{"formula": "intermetallic La3Zn3Al8", "sg": "Immm, #71", "xc": "DFT-r2SCAN", "real part of the dielectric constant at a wavelength of 633 nm": -2.9, "ε″(633 nm)": 31}
{"formula": "calcium gold germanide (CaAu2Ge)", "sg": "Cmcm, #63", "xc": "DFT-r2SCAN", "real part of the dielectric constant at a wavelength of 633 nm": 3.6, "ε″(633 nm)": 15}
{"formula": "intermetallic CaIrIn6", "sg": "P4/mmm, #123", "xc": "DFT-r2SCAN", "real part of the dielectric constant at a wavelength of 633 nm": 3.2, "ε″(633 nm)": 24}
{"formula": "YbRuIrSi2", "sg": "I-4m2", "xc": "DFT-r2SCAN", "real part of the dielectric constant at a wavelength of 633 nm": 3.5, "ε″(633 nm)": 16}
{"formula": "α-Al2BaGe2", "xc": "DFT-r2SCAN", "real part of the dielectric constant at a wavelength of 633 nm": 29, "ε″(633 nm)": 16}
{"formula": "lanthanum magnesium nitride (La2MgN)", "sg": "R3m, #160", "xc": "r²SCAN+rVV10", "real part of the dielectric constant at a wavelength of 633 nm": -5.6, "ε″(633 nm)": 9.8}
{"formula": "C2GeInZr4", "sg": "P-6m2, #187", "xc": "DFT-r2SCAN", "real part of the dielectric constant at a wavelength of 633 nm": 2.2, "ε″(633 nm)": 18}
{"formula": "intermetallic Ca2YAu2", "sg": "P4/mbm, #127", "xc": "DFT-r2SCAN", "real part of the dielectric constant at a wavelength of 633 nm": -11, "ε″(633 nm)": 14}
{"formula": "intermetallic MgZn6Al2", "sg": "Immm, #71", "xc": "DFT-r2SCAN", "real part of the dielectric constant at a wavelength of 633 nm": -38, "ε″(633 nm)": 31}
{"formula": "intermetallic BaCu2Zn9", "sg": "I41/amd, #141", "xc": "DFT-r2SCAN", "real part of the dielectric constant at a wavelength of 633 nm": -13, "ε″(633 nm)": 36}
{"formula": "intermetallic La2NiGa2", "sg": "C2/m, #12", "xc": "DFT-r2SCAN", "real part of the dielectric constant at a wavelength of 633 nm": -1.5, "ε″(633 nm)": 17}
{"formula": "barium silver antimonide (Ba2AgSb2)", "sg": "C2/m, #12", "xc": "r²SCAN+rVV10", "real part of the dielectric constant at a wavelength of 633 nm": 13, "ε″(633 nm)": 15}
{"formula": "Sc2MgPd2Zn2", "sg": "C2/m", "xc": "DFT-r2SCAN", "real part of the dielectric constant at a wavelength of 633 nm": -6.1, "ε″(633 nm)": 14}
{"formula": "intermetallic La2Ir5Zn5", "sg": "Pmmm, #47", "xc": "DFT-r2SCAN", "real part of the dielectric constant at a wavelength of 633 nm": -8.4, "ε″(633 nm)": 19}
{"formula": "scandium vanadium boride (ScVB3)", "sg": "Cmcm, #63", "xc": "DFT-r2SCAN", "real part of the dielectric constant at a wavelength of 633 nm": 5.5, "ε″(633 nm)": 19}
{"formula": "intermetallic WCr4Ru", "sg": "F-43m, #216", "xc": "DFT-r2SCAN", "real part of the dielectric constant at a wavelength of 633 nm": -11, "ε″(633 nm)": 43}